Computed values

Calculations on Sb-site Bi (Bi_{Sb}) in ullmannite-type IrSbSe (1 out of 8) with DD-RSH-CAM yield a theoretical widest gap near the Fermi level of 1.550 eV and a theoretical gap between filled and empty levels of 1.550 eV. Calculations on a neutral missing Ta atom (v_{Ta}) (site 3 of 5) in NbTa11 (C2/m, monoclinic) (in the tantalum-rich limit, using a cell of 36 atoms) with r2SCAN+SOC (remark: doubtful: it includes the strain energy of another functional's geometry) yield a formation energy of 3.19 eV. With DFT-r2SCAN, we obtain for Te-site As (As_{Te}) (site 1 of 2) in Pb8SSe3Te4 (R-3m, rhombohedral) (1 out of 8) a lattice constant a of 8.894 Å, a lattice constant c of 21.83 Å, a mean distance from the doped site to its 6 nearest neighbours of 3.042 Å and a change in volume per atom of -1.641 %. Calculations on B2FeMn2 (P4/mbm, tetragonal) with SCAN yield a density of states within about 0.4 eV of the Fermi level of 0.488 states/eV per atom, a spin polarisation near the Fermi level of 34.23 % and a largest spin moment on one atom of 2.525 μB. With DFT-PBEsol, we obtain for Cu2EuSi2 (I4/mmm, tetragonal) a net magnetic moment of 1.34 μB per atom. Experiment gives undoped BN (cubic, F-43m) a band gap of 6.4 eV. Calculations on a neutral missing B atom (v_{B}) in c-BN (supercell size: 54 atoms) with HSEsol yield a theoretical widest gap near the Fermi level of 2.991 eV, a theoretical gap between filled and empty levels of 1.102 eV, a net spin moment of the cell of 2.999 μB and a largest spin moment on one atom of 0.486 μB. Calculations on AgLaMoO8W (I-4, tetragonal) with DFT-PBEsol yield a formation energy of -2.24 eV per atom. With DFT-r2SCAN, we obtain for laurionite-type HIOSr a volume of 22.3 Å³ per atom.